According to r²SCAN, hexagonal Ti6GaSb in P-6m2 (external pressure of 7.5 GPa) has a calculated energy gap of 0.0 eV.
At the GGA-PBE level, hexagonal TaP in P-6m2 (under biaxial strain of +1.2% in the (0001) plane) shows an a of 3.361 Å, a unit cell dimension c of 3.307 Å, a mass per unit volume of 10.88 g cm⁻³, an average nearest-neighbor distance of 2.549 Å, a d_min(P–first shell) of 2.549 Å and a maximum distance from P to its first-shell neighbors of 2.549 Å. When unstrained TaP (tetragonal, I41md) is measured, the density is 11.15 g/cm³ (theoretical density).
At the GGA-PBE level, orthorhombic VW in Cmmm (under biaxial strain of -1.5% in the (001) plane) shows a volume per atom of 15 Å^3/atom.
At the GGA-PBEsol level, tetragonal Sr2SnTiO6 in I4/m (remark: without LO-TO splitting) shows a top zone-centre optical mode of 784 1/cm.